First-principles data

Ba₃Zn₃Al (Cmcm)
functional: r2SCAN
Bader partial charge averaged over Ba sites: 1.03 e
Bader partial charge averaged over Zn sites: -0.95 e
Bader partial charge averaged over Al sites: -0.24 e

La₂NiGa₇ (P-4m2)
functional: r2SCAN
ρλ along the worst axis: 41.0 ×10⁻¹⁶ Ω m²